W2Co3Rh3 in Amm2 was studied in r²SCAN, where its nearest neighbours (W–Co) equals 2.57 Å, its nearest neighbours (W–Rh) equals 2.58 Å and its nearest neighbours (Co–Rh) equals 2.60 Å.

Within r²SCAN, RbSrOs2O8 in C2/m, no. 12 is found to have a nearest neighbours (Os–O) of 1.74 Å, a nearest neighbours (Sr–O) of 2.50 Å and a nearest neighbours (Rb–O) of 2.89 Å.

Cs4Hg2PbSn in Amm2, no. 38 was studied in r²SCAN, where its nearest neighbours (Hg–Sn) equals 2.78 Å, its nearest neighbours (Hg–Pb) equals 2.85 Å and its nearest neighbours (Cs–Hg) equals 3.93 Å.

Na2LiNpO4 in P2/m, no. 10 was studied in r2SCAN+U, where its nearest neighbours (Np–O) equals 1.97 Å, its nearest neighbours (Li–O) equals 2.05 Å and its nearest neighbours (Na–O) equals 2.34 Å.

Within r²SCAN, YRh2Bi in P4/mmm, no. 123 is found to have a nearest neighbours (Rh–Bi) of 2.94 Å and a nearest neighbours (Y–Rh) of 2.94 Å.

Within r²SCAN, CaAl2GeO6 in R-3, no. 148 is found to have a nearest neighbours (Al–O) of 1.86 Å, a nearest neighbours (Ge–O) of 1.90 Å and a nearest neighbours (Ca–O) of 2.38 Å.

Ba3Pt2 in R-3c, no. 167 was studied in r²SCAN, where its nearest neighbours (Ba–Pt) equals 3.16 Å.

Sc2AgZn3 in Pmm2 was studied in r²SCAN, where its nearest neighbours (Zn–Zn) equals 2.49 Å, its nearest neighbours (Ag–Zn) equals 2.57 Å and its nearest neighbours (Sc–Zn) equals 2.95 Å.

La8Bi3As3 in C2 was studied in r2SCAN+rVV10, where its nearest neighbours (La–As) equals 2.99 Å and its nearest neighbours (La–Bi) equals 3.23 Å.

FeAl2 in Cmcm, no. 63 was studied in r²SCAN, where its nearest neighbours (Fe–Al) equals 2.52 Å and its nearest neighbours (Al–Al) equals 2.58 Å.

Within r2SCAN+rVV10, Sr2HgSbP in Cmc21, no. 36 is found to have a nearest neighbours (Hg–P) of 2.68 Å, a nearest neighbours (Sr–P) of 2.97 Å and a nearest neighbours (Hg–Sb) of 3.00 Å.

Sc2CrIrO8 in Cmmm was studied in r²SCAN, where its nearest neighbours (Cr–O) equals 1.82 Å, its nearest neighbours (Ir–O) equals 1.88 Å and its nearest neighbours (Sc–O) equals 2.07 Å.

Ca2PtGa10 in I4/mmm was studied in r²SCAN, where its nearest neighbours (Ga–Ga) equals 2.44 Å, its nearest neighbours (Pt–Ga) equals 2.57 Å and its nearest neighbours (Ca–Ga) equals 3.20 Å.

Ba2Cu(OH)6 in P21/c was studied in r²SCAN, where its nearest neighbours (O–H) equals 0.97 Å, its nearest neighbours (Cu–O) equals 1.95 Å and its nearest neighbours (Ba–O) equals 2.66 Å.

Within r²SCAN, ScPdAuGa in F-43m is found to have a nearest neighbours (Pd–Ga) of 2.79 Å, a nearest neighbours (Sc–Au) of 2.79 Å and a nearest neighbours (Sc–Pd) of 2.79 Å.

Within r²SCAN, Ni4Zn3In in R-3m, no. 166 is found to have a nearest neighbours (Ni–Zn) of 2.43 Å and a nearest neighbours (Ni–In) of 2.57 Å.